Computed values

Within PBE0-D3(BJ) on r2SCAN+rVV10 geometries, one NH3 molecule in Si44N62H26 supercell representing amorphous SiN:H with 20 at% H (at one cell's lowest site, centred 2 Å from the nearest atom of the undisturbed glass, closest contact N to H 1.86 Å) (remark: not checked against measurements; the glass is a bond-switching model; for the intact gas, which may also react with the glass) is found to have a dissolution energy (referenced to the free gas, negative if favorable) of -0.79 eV.
Within r2SCAN+rVV10, one triplet O2 molecule in ordinary-density a-SiO2 constructed with a bond-switching algorithm (at one cell's lowest site, centred 3.07 Å from the nearest atom of the undisturbed glass, closest contact O to O 2.97 Å) (remark: not checked against measurements; the glass is a bond-switching model; the search can miss sites where the gas takes an electron or reacts) is found to have a dissolution energy (referenced to the free gas, negative if favorable) of -0.32 eV and a zero-point energy correction to the solution energy of 0.02 eV.
Within optB86b-vdW on r2SCAN geometries, Zn substituting for Ti (Zn_{Ti}) in orthorhombic TiSi2 (titanium disilicide) (Fddd) (rich limits set by the pure elements or spontaneous vacancies, ignoring other compounds) (remark: not checked against measurements) is found to have a defect formation energy of dissolved Zn, Ti-rich chemical potentials, bulk Zn reference of 3.52 eV and a defect formation energy of dissolved Zn, Si-rich chemical potentials, bulk Zn reference of 1.87 eV.
A Cl interstitial (Cl_{i}) in cubic CoAl (cobalt aluminide) (Pm-3m) (most stable site, Cl next to 4 Co and 2 Al, Cl taken from HCl with release of H2) was studied in PBEsol on rescaled r2SCAN geometries (remark: not checked against measurements; run without spin, though r2SCAN would give the crystal moments; the small cell strains the interstitial, raising its energy), where its solution energy without ZPE correction equals 7.65 eV and its ZPE-corrected solution energy (ZPE from r2SCAN) equals 7.68 eV.
Within PBE0-D3(BJ) on r2SCAN+rVV10 geometries, one Ne atom in amorphous-phase HfSiO4 (at one cell's lowest site, centred 3.07 Å from the nearest atom of the undisturbed glass, closest contact Ne to O 3.09 Å) (remark: not checked against measurements; a learned potential made the glass) is found to have a dissolution energy (referenced to the free gas, negative if favorable) of -0.11 eV.
an extra Rh atom in amorphous Ta40W35Si25 (relaxed from the largest voids, mean over sites) was studied in r2SCAN meta-GGA (remark: not checked against measurements; a learned potential made the glass; the glass settled further at some sites), where its dissolution energy relative to bulk Rh equals -0.50 eV.
Within HSE06 on r2SCAN geometries, an extra Cs atom in hydrogenated amorphous silicon nitride (SiN:H) with 20% H (charge +1, Fermi level at mid-gap, mean over cells' lowest sites) (remark: not checked against measurements; the glass is a bond-switching model; the glass settled further in some cells; the guest binds to a flaw of the glass in some cells) is found to have a solution energy relative to a free Cs atom of -1.33 eV.
an extra Al atom in FSG dielectric (SiOF) (7% F) (charge +3, Fermi level at mid-gap, mean over cells' lowest sites) was studied in r2SCAN meta-GGA (remark: not checked against measurements; the glass is a bond-switching model), where its dissolution energy relative to bulk Al equals 4.38 eV and its solution energy relative to a free Al atom equals 0.79 eV.
Within r2SCAN+rVV10 on rescaled r2SCAN geometries, O at a vacancy trap on the Si sublattice of cubic CoSi (cobalt monosilicide) (P2_13) (O next to 1 Si and 3 Co, including the vacancy's formation, O taken from H2O with release of H2, removed Si referred to the pure element) (remark: not checked against measurements) is found to have a solution energy without ZPE correction of 4.38 eV and a ZPE-corrected solution energy (ZPE from r2SCAN) of 4.17 eV.
Within r2SCAN meta-GGA, W substituting for Ti (W_{Ti}) in hexagonal Ti5Si3 (pentatitanium trisilicide) (P6_3/mcm) (the lowest of the inequivalent sites) (remark: not checked against measurements) is found to have an E_sol(W), μ_W = E_bulk(W), μ_Ti = E_bulk(Ti) of 0.50 eV.
Within PBE0-D3(BJ) on r2SCAN+rVV10 geometries, one Kr atom in amorphous-phase Si4O5N2 (at one cell's lowest site, centred 2.63 Å from the nearest atom of the undisturbed glass, closest contact Kr to O 2.85 Å) (remark: not checked against measurements; a learned potential made the glass) is found to have a dissolution energy (referenced to the free gas, negative if favorable) of 0.17 eV.
Within r2SCAN+rVV10, one Kr atom in amorphous-phase Si2N2O (at one cell's lowest site, centred 2.68 Å from the nearest atom of the undisturbed glass, closest contact Kr to N 2.81 Å) (remark: not checked against measurements; a learned potential made the glass; bonds of the glass change; counted from a lower form of the glass) is found to have a dissolution energy (referenced to the free gas, negative if favorable) of 0.60 eV and a zero-point energy correction to the solution energy of 0.02 eV.